HSE06 on r2SCAN+rVV10 geometries gives B:Hf0.5Zr0.5O2 in the antipolar Pbca phase, 12.5 cation% B, with compensating V_O on 3.12% of O sites (fully relaxed Hf14Zr14B4O62 supercell, one special quasi-random structure) (remark: not checked against measurements) a calculated band-gap energy (counting any defect levels) of 5.23 eV.
rev-vdW-DF2 gives the reaction Ir(EtCp)(chd)* + O* → Ir(EtCp)* + cyclo[CH(O)CHCH2CH2CHCH]* on Ir(211) (chd: 1,3-cyclohexadiene) (remark: this method puts whole depositions too far uphill) a ΔE_rxn (species adsorbed separately) of -0.01 eV.
transition-state theory on HSE06-D3(BJ)//r2SCAN+rVV10 gives the etch step *Mg + *OH + HCl(g) → *Mg-Cl + H2O(g) (HCl turning OH into H2O) on hydroxylated MgO(111), with 13.1 bridging OH per nm² (0.91 nm² surface cell) (remark: not checked against measurements; a barrierless path may exist; a higher saddle may lie on the way; the saddle covers only a later part of the step; the saddle may be that of another motion) a decadic logarithm of the barrier-crossing frequency per vacant site in s⁻¹ from the gas at 1 Torr and 600 °C of 4.7, a base-10 logarithm of the rate constant k (s⁻¹) for crossing the activation barrier from the initial state of the reaction path at 25 °C of -1.8, a base-10 logarithm of the rate constant k (s⁻¹) for crossing the activation barrier from the initial state of the reaction path at 250 °C of 4.8 and a base-10 logarithm of the rate constant k (s⁻¹) for crossing the activation barrier from the initial state of the reaction path at 600 °C of 8.3.
rev-vdW-DF2 predicts that a single hafnium solute atom on a substitutional site 4.6 Å below the (10-10) surface of ruthenium has a height of the hafnium atom over the uppermost atoms of the pristine surface of -4.56 Å, an off-site relaxation distance of hafnium of 0.03 Å, a shortest Hf–Ru distance of 2.71 Å, a Bader charge of the hafnium atom of 1.41 e and a greatest distance moved by a host atom of 0.09 Å.